Calculated properties

Q: What does MS-PBEl give for the (100) surface of Ni8SnAs2 (space group P-1) (8.2 Å film)?
A: The WF is 4.6 eV.

Q: What does r2SCAN+SOC give for neutral Mo$_{\mathrm{Ta}}$ in a sheet of tantalum molybdenum selenide TaMoSe$_4$ (36-atom host supercell)?
A: The WF is 5.6 eV.

Task: estimate the HSE result for the (1 0 0) surface plane of Fe$_2$Ba$_2$OSe$_2$F$_2$ (space group I4/mmm, no. 139) (t$_{film}$ = 8.2 Å).
Answer: WF 3.2 eV

Q: What does r²SCAN give for the (100) surface of Ti2Al3 (space group I4/mmm) (7.0 Å film)?
A: The WF is 3.6 eV.

Task: estimate the GGA-PBEsol result for the (1 1 0) surface plane of zircon-type neodymium chromate(V) (t$_{film}$ = 5.1 Å).
Answer: WF 4.5 eV

Q: What does GGA-PBEsol give for the (1 1 0) surface plane of Pt-Au compound PtAu$_3$ (space group Pmmm, no. 47) (t$_{film}$ = 11.6 Å)?
A: The WF is 5.5 eV.

Task: estimate the HSE result for the (110) surface of TaPt3Ni (space group C2/c) (8.5 Å film).
Answer: WF 4.8 eV

Task: estimate the HSE result for the (11-20) surface plane of Co-Ni-Cu compound Co$_2$NiCu (space group P3m1, no. 156) (t$_{film}$ = 3.7 Å) (remark: doubtful).
Answer: WF 4.2 eV

Task: estimate the r2SCAN+D3(BJ)-ATM result for the (11-20) surface plane of Mg-Pt-Zn-Ga compound MgPt$_2$Zn$_2$Ga$_2$ (space group R-3m, no. 166) (t$_{film}$ = 4.3 Å).
Answer: WF 4.1 eV

Task: estimate the r²SCAN result for the (1 1 0) surface plane of Ti-Ta-In compound TiTaIn$_2$ (space group P4/mmm, no. 123) (t$_{film}$ = 8.3 Å).
Answer: WF 4.1 eV

Task: estimate the r2SCAN+SOC result for the (0 0 1) surface plane of titanium molybdenum carbide Ti$_4$MoC$_4$ (space group I4/m, no. 87) (t$_{film}$ = 6.5 Å).
Answer: WF 4.1 eV

Q: What does GGA-PBEsol give for an isolated sheet of niobium titanium selenide Nb$_2$TiSe$_6$?
A: The WF is 5.0 eV.